Simulation summary

| formula | space group | functional | remark | net moment [μB/atom] |
|---|---|---|---|---|
| TiAuTl | F-43m | r²SCAN | - | 0.00 |
| Pt2SnSiSe2 | R3 | r²SCAN+rVV10 | - | 0.00 |
| BiAlS3 | Pnma | r²SCAN | - | 0.00 |
| Y4O5S | P-3m1 | HSE | - | 0.00 |
| Sr3CaO4 | Pm-3m | r²SCAN | - | 0.00 |
| Zr4N3Cl2 | P-3m1 | DFT-LDA | - | 0.00 |
| RbMoO3 | Pm-3m | r²SCAN | the magnetic order is undecided | 0.03 |
| ordered Zr0.25Ti0.75O2 | I-42d | HSE06+D3 | - | 0.00 |
| Ga3Si6P3N16 | P1 | r²SCAN | - | 0.00 |
| Cs4Al2O4(O2) | P2/m | r²SCAN | - | 0.00 |
| ThRu3C | Pm-3m | r²SCAN+rVV10 | - | 0.00 |
| gold germanide AuGe2 | Pbca | rev-vdW-DF2 | - | 0.00 |
| Nb3TeIBr3Cl3 | Cm | r²SCAN+rVV10 | - | 0.00 |
| monoclinic MoO2 | P21/c | GGA-PBEsol | - | 0.00 |
| vanadium rhenium sulfide VReS4 | Pnma | r²SCAN+rVV10 | - | 0.00 |
| Zn2TeO5 | Cmcm | r²SCAN | - | 0.00 |